Computed values

formula  case  method  remark  result
reaction Rh(acac)(cod)* → Rh(CH3C(O)CHC(CH2)O)(cod)* + H* on Rh(111)  acac: acetylacetonate, cod: 1,5-cyclooctadiene  r²SCAN+rVV10//rev-vdW-DF2  the same calculation in rev-vdW-DF2 missed its lab check; the slab's lower magnetic state isn't used  transition-state energy relative to the adsorbed reactant 0.38 eV; apparent activation energy relative to the gas-phase reactant -2.99 eV
OH-terminated amorphous SiO$_{2}$ (4.1 OH nm⁻²)  Mo(CO)6 adsorbed on a full inhibitor layer of 1,2,4-triazole (bound by triazole + OH* → C2H2N3* + H2O; 3.4 per nm²), less one molecule per cell,, 1.45 nm² cell  optB88-vdW//r²SCAN+rVV10  not checked against measurements; one patch of a glass that a learned potential made; the slab has a lower form  adsorption energy for molecular (undissociated) adsorption, negative if favourable -0.86 eV
gas-phase dissociative ionization e⁻ + ZnEt(iBu) → ZnEt + iBu⁺ (rearranged) + 2 e⁻  -  ωB97M-V//ωB97X-D3(BJ)  not checked against measurements  E$_{th}$ (thermochemical, 0 K) 9.30 eV
isolated system of one neutral aluminum atom and one neutral potassium atom  lowest electronic state found, relative to the separate atoms  scalar-relativistic LDA  not checked against measurements  energy relative to the separated atoms at R = 2.6 Å -0.198 eV; energy relative to the separated atoms at R = 2.8 Å -0.558 eV